At the DFT-HSE06 level, Li6Ac2As3P in Cm shows a volumetric mass density of 5.209 g/cm^3, an average nearest-neighbor distance ⟨d_NN⟩ of 2.714 Å, a lattice parameter along the a axis of 16.26 Å, a cell length b of 4.386 Å, a unit cell dimension c of 7.594 Å and a conventional unit cell angle β of 117.8 °.
According to DFT-r2SCAN, Al2Co4ScZr in P4/mmm has a volumetric mass density of 6.479 g/cm^3, an average nearest-neighbor distance ⟨d_NN⟩ of 2.554 Å, a lattice parameter along the a axis of 6.014 Å, a unit cell dimension c of 6.036 Å, an average distance between Zr and its 8 nearest neighbours of 2.678 Å and an average distance between Sc and its 8 nearest neighbours of 2.646 Å.
At the DFT-HSE06 level, CaF8Mg3 in Immm shows a volumetric mass density of 3.004 g/cm^3, an average nearest-neighbor distance ⟨d_NN⟩ of 2.018 Å, a lattice parameter along the a axis of 6.382 Å, a cell length b of 6.688 Å, a unit cell dimension c of 6.864 Å and an average distance between Mg and its 6 nearest neighbours of 2.025 Å.
At the DFT-HSE06 level, BiGaNi2Ti2 in I-42d shows a volumetric mass density of 8.247 g/cm^3, an average nearest-neighbor distance ⟨d_NN⟩ of 2.449 Å, a lattice parameter along the a axis of 5.833 Å, a unit cell dimension c of 11.64 Å and an average distance between Ti and its 10 nearest neighbours of 2.760 Å.
At the DFT-PBEsol level, Ge2S6SeSn2Te in Cm shows a volumetric mass density of 4.818 g/cm^3, an average nearest-neighbor distance ⟨d_NN⟩ of 2.497 Å, a lattice parameter along the a axis of 12.40 Å, a cell length b of 7.114 Å, a unit cell dimension c of 7.329 Å and a conventional unit cell angle β of 123.5 °.
At the DFT-r2SCAN level, Ti2V2Si3 in C2/m shows a volumetric mass density of 4.692 g/cm^3, an average nearest-neighbor distance ⟨d_NN⟩ of 2.474 Å, a lattice parameter along the a axis of 9.425 Å, a cell length b of 3.467 Å, a unit cell dimension c of 6.592 Å and a conventional unit cell angle β of 112.1 °.
According to DFT-r2SCAN, Mg4TeSeS10 in P-1 has a volumetric mass density of 3.050 g/cm^3, an average nearest-neighbor distance ⟨d_NN⟩ of 2.359 Å, a lattice parameter along the a axis of 6.572 Å, a cell length b of 6.823 Å, a unit cell dimension c of 8.771 Å and an average distance between Te and its 6 nearest neighbours of 2.703 Å.
At the DFT-r2SCAN level, BiSbTa10 in C2/m shows a volumetric mass density of 15.87 g/cm^3, an average nearest-neighbor distance ⟨d_NN⟩ of 2.861 Å, a lattice parameter along the a axis of 9.263 Å, a cell length b of 7.058 Å, a unit cell dimension c of 7.126 Å and a conventional unit cell angle β of 106.0 °.
At the DFT-r2SCAN level, BIn3NP3 in Cm shows a volumetric mass density of 5.102 g/cm^3, an average nearest-neighbor distance ⟨d_NN⟩ of 1.996 Å, a lattice parameter along the a axis of 7.558 Å, a cell length b of 7.668 Å, a unit cell dimension c of 6.309 Å and a conventional unit cell angle β of 124.6 °.
According to DFT-r2SCAN, Co3GeNiSi3Ti2 in P1 has a volumetric mass density of 6.302 g/cm^3, an average nearest-neighbor distance ⟨d_NN⟩ of 2.315 Å, a lattice parameter along the a axis of 5.125 Å, a cell length b of 5.126 Å, a unit cell dimension c of 5.525 Å and an average distance between Si and its 5 nearest neighbours of 2.229 Å.
At the DFT-HSE06 level, Ba3Mg2O14Si4Sr in Cm shows a volumetric mass density of 4.111 g/cm^3, an average nearest-neighbor distance ⟨d_NN⟩ of 1.820 Å, a lattice parameter along the a axis of 11.50 Å, a cell length b of 11.61 Å, a unit cell dimension c of 5.353 Å and a conventional unit cell angle β of 90.47 °.
According to DFT-r2SCAN, BCSc2Ta in C2 has a volumetric mass density of 6.316 g/cm^3, an average nearest-neighbor distance ⟨d_NN⟩ of 2.218 Å, a lattice parameter along the a axis of 5.677 Å, a cell length b of 10.05 Å, a unit cell dimension c of 5.706 Å and a conventional unit cell angle β of 108.4 °.
At the DFT-r2SCAN level, Ga6NP4As in R3 shows a volumetric mass density of 4.641 g/cm^3, an average nearest-neighbor distance ⟨d_NN⟩ of 2.199 Å, a lattice parameter along the a axis of 6.497 Å, a unit cell dimension c of 18.54 Å and a mean nearest-neighbour (NN) separation for gallium of 2.123 Å.
At the DFT-PBEsol level, Fe8Ga3InNi2 in Pm shows a volumetric mass density of 8.815 g/cm^3, an average nearest-neighbor distance ⟨d_NN⟩ of 2.410 Å, a lattice parameter along the a axis of 6.364 Å, a cell length b of 4.021 Å, a unit cell dimension c of 7.012 Å and a conventional unit cell angle β of 111.2 °.
At the DFT-r2SCAN level, Ge2Nb3SiTi3 in P-62m shows a volumetric mass density of 6.769 g/cm^3, an average nearest-neighbor distance ⟨d_NN⟩ of 2.599 Å, a lattice parameter along the a axis of 6.840 Å, a unit cell dimension c of 3.607 Å and an average distance between Nb and its 11 nearest neighbours of 2.894 Å.
At the DFT-r2SCAN level, Hg2PoTe in P4/mmm shows a volumetric mass density of 10.42 g/cm^3, an average nearest-neighbor distance ⟨d_NN⟩ of 3.083 Å, an average distance between Po and its 6 nearest neighbours of 3.086 Å and an average distance between Te and its 6 nearest neighbours of 3.086 Å.
According to DFT-r2SCAN, B3CCa4Co4 in I4mm has a volumetric mass density of 3.655 g/cm^3, an average nearest-neighbor distance ⟨d_NN⟩ of 2.258 Å, a lattice parameter along the a axis of 4.959 Å, a unit cell dimension c of 16.28 Å, an average distance between C and its 4 nearest neighbours of 1.916 Å and an average distance between B and its 4 nearest neighbours of 1.976 Å.
According to DFT-r2SCAN, Sc4AlInSi4 in P4/m has a volumetric mass density of 4.000 g/cm^3, an average nearest-neighbor distance ⟨d_NN⟩ of 2.576 Å, a lattice parameter along the a axis of 6.724 Å, a unit cell dimension c of 3.985 Å, an average distance between Al and its 4 nearest neighbours of 2.578 Å and an average distance between In and its 4 nearest neighbours of 2.756 Å.
At the DFT-r2SCAN level, Cu4SiSnTe6 in Cm shows a volumetric mass density of 5.902 g/cm^3, an average nearest-neighbor distance ⟨d_NN⟩ of 2.569 Å, a lattice parameter along the a axis of 7.363 Å, a cell length b of 12.76 Å, a unit cell dimension c of 7.365 Å and a conventional unit cell angle β of 108.4 °.
At the DFT-HSE06 level, BaBr3CaCl4Cs4I in Amm2 shows a volumetric mass density of 3.332 g/cm^3, an average nearest-neighbor distance ⟨d_NN⟩ of 3.112 Å, a lattice parameter along the a axis of 8.034 Å, a cell length b of 8.035 Å, a unit cell dimension c of 18.80 Å and an average distance between Ca and its 6 nearest neighbours of 2.817 Å.
At the DFT-PBEsol level, NaAg2PS4 in I-42m shows a volumetric mass density of 3.807 g/cm^3, an average nearest-neighbor distance ⟨d_NN⟩ of 2.267 Å, a lattice parameter along the a axis of 6.077 Å, a unit cell dimension c of 9.402 Å and an average distance between Ag and its 4 nearest neighbours of 2.499 Å.
At the DFT-r2SCAN level, Co8NiPt2 in Cm shows a volumetric mass density of 11.86 g/cm^3, an average nearest-neighbor distance ⟨d_NN⟩ of 2.475 Å, a lattice parameter along the a axis of 8.035 Å, a cell length b of 3.632 Å, a unit cell dimension c of 9.160 Å and a conventional unit cell angle β of 105.4 °.
According to DFT-r2SCAN, AlAs3Ga2In3N3 in Cm has a volumetric mass density of 5.751 g/cm^3, an average nearest-neighbor distance ⟨d_NN⟩ of 2.139 Å, a lattice parameter along the a axis of 6.452 Å, a cell length b of 11.20 Å, a unit cell dimension c of 6.215 Å and a conventional unit cell angle β of 90.21 °.
At the DFT-r2SCAN level, Cd2LaMg4Y in P4/mmm shows a volumetric mass density of 4.750 g/cm^3, an average nearest-neighbor distance ⟨d_NN⟩ of 3.135 Å, a lattice parameter along the a axis of 5.131 Å, a unit cell dimension c of 7.301 Å, an average distance between Cd and its 8 nearest neighbours of 3.149 Å and an average distance between Mg and its 8 nearest neighbours of 3.149 Å.